Computed values

[r2SCAN] Ru₂MnGa (space group P4/mmm): resistivity times mean free path along worst axis = 10.8 ×10⁻¹⁶ Ω m²
[r2SCAN] LaPt₂Sn₂ (space group P2₁/m): resistivity times mean free path along worst axis = 31.4 ×10⁻¹⁶ Ω m²
[r2SCAN] RhCuSi (space group P4/nmm): resistivity times mean free path along worst axis = 32.3 ×10⁻¹⁶ Ω m²
[r2SCAN] Ca₄Pd₂Al₃ (space group C2/m): resistivity times mean free path along worst axis = 29.6 ×10⁻¹⁶ Ω m²
[r2SCAN] Sc₃Ru₂ (space group I4/mmm): resistivity times mean free path along worst axis = 15.5 ×10⁻¹⁶ Ω m²
[r2SCAN] BaAu₂Ga₅ (space group C2/m): resistivity times mean free path along worst axis = 21.7 ×10⁻¹⁶ Ω m²
[r2SCAN] BaLaCo₄As₄ (space group P4/mmm): resistivity times mean free path along worst axis = 50.9 ×10⁻¹⁶ Ω m²
[r2SCAN] Ca₂CoNi₃Ge₄ (space group P-4m2): resistivity times mean free path along worst axis = 31.7 ×10⁻¹⁶ Ω m²